[r²SCAN+U+rVV10 fit to orders] CrCo2Cl6 (No. 58), transition: Néel: mean-field T_N from exchange constants fitted to magnetic orderings = 168 K, Curie–Weiss temperature ΘCW from exchange parameters fitted to magnetic orderings = -174 K, width of the magnon spectrum from mapping the energies of magnetic orders onto a spin model = 28 meV, magnon speed from a fit to the energies of magnetic configurations = 12.2 km/s
[r²SCAN+rVV10 fit to orders, mean field] SnMn2S4 (No. 65), transition: Néel: mean-field T_N from exchange constants fitted to magnetic orderings = 338 K
[r²SCAN+U+rVV10 fit to orders, mean field] Mn2Sr2O5 (No. 55): mean-field T_N from exchange constants fitted to magnetic orderings = 529 K
[r²SCAN+U fit to orders, mean field] ilmenite TiNiO3 (No. 148), transition: Néel: mean-field T_N from exchange constants fitted to magnetic orderings = 16 K